According to RPBE, the (001) surface of MnN (P4) has a RPBE ΔE_ads(*H) of -0.79 eV, a RPBE adsorption energy of OH of 0.38 eV and a relative adsorption energy Ead(H) − Ead(OH) at the RPBE level of -1.16 eV.
According to DFT (r2SCAN), VW3C2 (Pc) has a shear modulus of elasticity of 171 GPa and a Young's modulus (Y) of 438 GPa.